Simulation summary

At the r2SCAN on HSE06 geometries level, a Re-for-Al substitution in α-aluminium oxide (R3̄c) (charge -1, spin 1/2, about C1 symmetry, nucleus: Al with 6 O at 1.81 to 1.99 Å, 3.51 Å from the atom with the most spin) (remark: the isotropic part lacks core polarization) shows an isotropic hyperfine parameter a for ²⁷Al of 9.41 MHz and a ²⁷Al anisotropic hyperfine constant b (A∥ = a + 2b) of 0.89 MHz.

According to optB88-vdW//rev-vdW-DF2, the reaction Al(CH3CH(CH2)CH3)(iPr-amd)* → Al(iPr-amd)* + CH3CH(CH2)CH3* on Al-terminated Ni2Al3(10-11) (iPr-amd: N,N'-diisopropylacetamidinate) (remark: this method puts whole depositions too far uphill) has a reaction energy at infinite separation of the adsorbed species of 0.32 eV.

According to RPBE, Cl/Mg(0001) (single adatom) (remark: the same calculation in r2SCAN+rVV10 missed its lab check on barriers) has an adatom migration barrier for hopping in the most favourable direction of 0.102 eV.

According to ωB97M-V//r2SCAN+rVV10, WCl₅ on fluorinated wurtzite ZnO(101̄0) with 11.9 F/nm² (molecular adsorption, coverage 0.75 nm⁻²) (remark: not checked against measurements; partly dissociated, with a bond stretched by over 18%; the surface is metastable, as it has a lower form; at best metastable, as a reacted form is lower in r2SCAN+rVV10; a bond of the surface opens) has an adsorption energy (negative if bound) of -2.19 eV.

At the DFT-PBEsol level, the band of the bend of OH bonded to Hf and Si (one mode per cell) at the reacting site before the step O-HfBr3* + H2S → O-HfBr2(SH)* + HBr (earlier: HfBr4 binds at O-H and loses Br as HBr) on α-cristobalite SiO2(101) with 4.9 single silanols per nm² (1.6 nm² cell) (remark: not checked against measurements) shows a surface-normal component of the infrared intensity per cell of 75 km/mol.

At the DFT-r2SCAN level, Ar interstitial migration in AlCTi₂ (P6₃/mmc) (on the way Ar takes a site of Al and pushes that atom out, at the highest saddle for diffusion within the (001) plane, Ar next to 2 Ti and 3 Al, host Al displaced off the lattice sites) shows a ħω of Ar (softer of two modes perpendicular to the path, fixed host) of 18 meV and a higher Ar vibrational frequency ħω normal to the jump path in a rigid host lattice of 23 meV.

At the DFT-r2SCAN level, Li interstitial near the amorphous SiO₂/amorphous InGaZnO₄ interface (0.7 Å into the amorphous SiO2 from interface 2, bonded to 3 O at charge +1) (remark: one site in one model; shallow levels aren't counted) shows an equilibrium charge state over the entire bandgap of amorphous InGaZnO₄ of 1 e.

At the DFT-HSE06 level, H interstitial near the amorphous La₂O₃/amorphous HfO₂ interface (on the a-La₂O₃ side, 1.2 Å from interface 1, bonds: 1 O at charge +1, 3 La at charge -1) (remark: one site in one model; includes a wider rearrangement of the stack; not converged with the cell's size; this method missed its lab check) shows an ε(+1/-1) − E_VBM, a-La₂O₃ of 3.01 eV, a trap level (+1/-1) below EC of a-La₂O₃ of 1.71 eV, an ε(+1/-1) − E_VBM, a-HfO₂ of 3.70 eV and a trap level (+1/-1) below EC of a-HfO₂ of 1.85 eV.

According to harmonic transition-state theory on r2SCAN+rVV10//rev-vdW-DF2, the SiHCl₃* → SiCl₃* + H* elementary reaction on Si-terminated MnP-type RhSi ((011) facet, axes b < a < c) with an F precoverage of 10.1 per nm² (slab cell with a surface area of 1.58 nm²) (remark: the same calculation in rev-vdW-DF2 missed its lab check on clean surfaces' barriers; the surface itself rearranges; the layer rearranges into a lower form than its reference; the layer has a lower arrangement that the search missed; counts from the reactant's rearranged layer; the top may be too high, as its layer is in a higher form than the reactant's; may include a further rebuilding of the surface; may be too fast, as any rise to the separated fragments isn't counted) has a log10(kf/s⁻¹) at 200 °C of 5.8, a log10(kf/s⁻¹) at 300 °C of 6.8 and a log10(kf/s⁻¹) at 400 °C of 7.6.

According to r2SCAN on HSE06 geometries, a Sb-for-Y substitution in cubic yttrium(III) oxide (charge -3, spin 1/2, on the Y site with 6 O at a mean 2.28 Å, about C2 symmetry, nucleus: Y with 6 O at 2.15 to 2.36 Å, 3.67 Å from the atom with the most spin, mean of 2 alike) (remark: this charge is never the stable one; the isotropic part lacks core polarization) has an A_iso(⁸⁹Y) of -3.23 MHz and a ⁸⁹Y dipolar hyperfine coupling constant T (A∥ = A_iso + 2T) of -0.91 MHz.

According to HSE06 on r2SCAN geometries, an O atom (bonded to 1 In and 3 Ga; 3.67 Å from the defect) at an O vacancy (charge +2; the missing O was bonded to 2 In, 1 Ga and 1 Zn; nearest metals In at 2.1 Å, Ga at 2.2 Å, In at 2.3 Å, Zn at 2.6 Å and In at 3.2 Å) in non-crystalline In–Ga–Zn oxide with [In]:[Ga]:[Zn] = 2:3:1 (remark: such values missed their lab check; a learned potential made the glass) has a ¹⁷O C_Q of 2.11 MHz.

According to HSE06 on r2SCAN geometries, an O atom (bonded to 1 In and 2 Ga; 3.65 Å from the defect) at an O vacancy (charge +2; the missing O was bonded to 1 In and 2 Ga; nearest metals Ga at 1.8 Å, In at 2.1 Å, Ga at 2.6 Å, Ga at 3.2 Å and In at 3.3 Å) in amorphous indium-gallium oxide (1:2 In:Ga) (remark: such values missed their lab check; a learned potential made the glass; includes a lasting rearrangement of the glass) has a ¹⁷O C_Q of 5.31 MHz.